First-principles data

orthorhombic IrCoZr (Imma) was studied in r2SCAN, where its magnetisation equals 0.44 T and its spin polarisation at Fermi level equals -1 %.
Within r2SCAN+U, triclinic Ni5Li6O10 (P-1) is found to have a magnetisation of 0.38 T and a spin polarisation at Fermi level of 100 %.